DFT results

At the RPBE on r2SCAN geometries level, ruthenium replacing silicon (RuSi) in Ni2Si (dinickel silicide) (Pnma) shows a Ru magnetic moment of 0.8 Bohr magnetons.